Simulation summary

formula	symmetry	system	method	remark	isotropic ¹³C hyperfine coupling a [MHz]	axial ¹³C hyperfine coupling b (A∥ = a + 2b) [MHz]	net spin on the atom (in its Voronoi cell) [electrons]
3C-SiC	F-43m	gold-for-silicon substitution, 3C polytype, charge -1, spin 1, about C3v symmetry, nucleus: C with 3 Si at 1.81 to 1.82 Å and 1 Au at 2.11 Å, 2.11 Å from the atom with the most spin	PBEsol on HSE06 geometries	the ground state is unsure	-1.65	-0.64	0.054